compound & symmetry & functional & remark & energy relative to the composition-weighted average of GeSi$_{7}$C$_{2}$ and SnSi$_{7}$C$_{2}$ in their R3m forms [meV per atom] \\
\hline
SnGeSi14C4 & Pm & vdW-DF-cx & doubtful: it includes the strain energy of another functional's geometry & -1.906 \\